DFT results

With DFT-r2SCAN, we obtain for orthorhombic LaYO3 (Pnma) a formation enthalpy of -3.76 eV/atom.
Calculations on triclinic Na4Ni5O10 (No. 2) with r2SCAN+U yield a crystal density of 4.70 g/cm3 and an energy relative to the most stable decomposition products of 0 meV/atom.
Calculations on orthorhombic LiCaBO3 (No. 61) with DFT-r2SCAN yield a shear modulus of 49 GPa and a modulus of elasticity in tension of 124 GPa.
With AFQMC on the volume (with the RPA's size correction), we obtain for tetragonal Cu2GaBS4 (No. 82) a B0 (AFQMC) of 109.6 GPa, a volume from auxiliary-field quantum Monte Carlo of 16.27 Å³/atom and a relative change in cell volume on going from DFT to auxiliary-field QMC of 0.1 %.
With DFT-PBEsol, we obtain for V3CP (Cmcm) a computed band gap of 0.00 eV.
Calculations on the (11-21) facet of hexagonal ScRuSi with DFT-r2SCAN yield a surface energy of 2.06 J/m^2.
Calculations on La2SnTe (C2/c) with r2SCAN+rVV10 yield a crystal density of 6.24 g/cm3, an energy relative to the most stable decomposition products of 11 meV/atom, a cohesive energy (E_coh) of 5.04 eV/atom and a Fermi-level density of states of 0.17 per eV per atom.
With AFQMC on cohesion (with the RPA's size correction), we obtain for sylvite (KCl) an E_coh (AFQMC) of 3.384 eV/atom and a fraction of the cohesive energy due to electron correlation of 24 %. As measured, it has a cohesive energy of 3.23 eV per atom (fcc).
With r2SCAN+U, we obtain for orthorhombic MnVO4 (No. 63) a magnetic moment per atom of 0.00 μB/atom.
Calculations on orthorhombic CoSn3 (No. 64) (no spin) with r2SCAN+rVV10 yield a volume of 20.3 Å³/atom.
Calculations on CaV4O6 (P21/m) with r2SCAN+U yield a magnetic moment per atom of 0.00 μB/atom.
Calculations on the (10-12) facet of hexagonal Zr2PbC (No. 194) with DFT-PBEsol yield a surface energy of 1.81 J/m^2.
With DFT-r2SCAN, we obtain for trigonal Ba4Ir2O9 (No. 150) (remark: the magnetic order is undecided) a site magnetic moment (max.) of 0.82 μ_B, a μ0M of 0.00 T and an energy of the lowest non-ferromagnetic order relative to the ferromagnetic state of -2 meV per magnetic atom.
Calculations on rhombohedral Hf2Co17 (No. 166) with DFT-r2SCAN yield a formation enthalpy of -0.07 eV/atom.
With DFT-PBEsol, we obtain for tetragonal ZrTaN (No. 129) a magnetic moment per atom of 0.00 μB/atom.
With diffusion Monte Carlo on cohesion (with LDA's fixed nodes, against r2SCAN+rVV10), we obtain for monoclinic BSe2 (No. 14) a change in cohesive energy on going from DFT to diffusion QMC of -0.12 eV/atom.
With optB86b-vdW, we obtain for CuSn2As3 (Cc) a volume of 25.9 Å³/atom.
With DFT-HSE06, we obtain for rhombohedral Zn3BeS4 (No. 160) a volume of 18.6 Å³/atom.
Calculations on tetragonal KMgBi (No. 129) with DFT-r2SCAN yield a formation enthalpy of -0.63 eV/atom.
With diffusion Monte Carlo on cohesion (with LDA's fixed nodes, against r2SCAN+rVV10), we obtain for beta-Y2Si2O7 a change in cohesive energy on going from DFT to diffusion QMC of -0.04 eV/atom.
With DFT-r2SCAN, we obtain for monoclinic B4C (No. 8) a volume of 7.2 Å³/atom.
With r2SCAN+rVV10, we obtain for Pt5Te4 (P21/c) a crystal density of 12.72 g/cm3, an energy relative to the most stable decomposition products of 6 meV/atom, a cohesive energy (E_coh) of 4.83 eV/atom and a Fermi-level density of states of 0.32 per eV per atom.
Calculations on tetragonal SrLa2Y2O7 (No. 136) with DFT-HSE06 yield a computed band gap of 4.94 eV.
With DFT-r2SCAN, we obtain for hcp Fe (no spin) a crystal density of 9.40 g/cm3, a cohesive energy (E_coh) of 4.01 eV/atom and a Fermi-level density of states of 1.136 per eV per atom. Experimentally, Fe (Im-3m) has a cohesive energy of 416.3 kJ/mol (298 K). Experimentally, Fe (α, bcc, Im-3m) has a density of 7.87 g/cm³ (298 K).
With r2SCAN+rVV10, we obtain for Al4CO4 (Cmc21) a shear modulus of 72 GPa and a modulus of elasticity in tension of 185 GPa.
With DFT-r2SCAN, we obtain for the (010) facet of orthorhombic Sc2GaAs (No. 63) a surface energy of 0.82 J/m^2.
Calculations on orthorhombic LuRuGe (No. 62) with r2SCAN+rVV10 yield a bulk modulus B0 of 147 GPa.
With the RPA on formation and cohesion (on r2SCAN's orbitals), we obtain for tetragonal CuBS2 (No. 122) a RPA energy of formation ΔEf of -0.49 eV/atom and a RPA cohesive energy of 4.07 eV/atom.
Calculations on Mn5Co6Si (Immm) with DFT-r2SCAN yield a shear modulus of 128 GPa and a modulus of elasticity in tension of 321 GPa.
With PBEsol+DMFT at 600 K with a fixed double counting, paramagnetic, we obtain for tetragonal Ti2CuSb3 (No. 115) a charge gap of the paramagnetic DMFT solution of 0.0 eV, an effective mass enhancement from dynamical mean-field theory of 1.23, a Sommerfeld coefficient γ per formula unit from DMFT of 15.6 mJ/(mol K²), a highest DMFT-calculated instantaneous local moment along the quantization axis of 1.67 μ_B and a maximum persistent local magnetic moment along one axis in the paramagnetic state (DMFT) of 0.26 μ_B.
Calculations on hexagonal Zr5TiN6 (No. 193) with DFT-r2SCAN yield a crystal density of 6.98 g/cm3, an energy relative to the most stable decomposition products of 32 meV/atom, a cohesive energy (E_coh) of 7.07 eV/atom and a Fermi-level density of states of 0.14 per eV per atom.
With DFT-r2SCAN, we obtain for monoclinic NaAlSiO4 (No. 11) a bulk modulus B0 of 111 GPa. Experiment gives NaAlSiO4 (calcium ferrite type, Pnma) a bulk modulus of 185 GPa (polycrystal, third-order Birch-Murnaghan fit, K' refined, diamond anvil cell XRD).